Calculated properties

Mo3AlGa2Sb3 [Fmm2] | r2SCAN meta-GGA | energy of formation: -0.07 eV/atom